First-principles data

r2SCAN predicts that H interstitial defect in a low-density amorphous InGaZnO4 network (5.53 g cm⁻³) (168-atom sample no. 7) (remark: a learned potential made the glass; not checked against measurements) has an average energy across every O site relative to the most stable form found, +1 charge state of 0.76 eV and a SD of the energy over all O sites, q = +1 of 0.32 eV.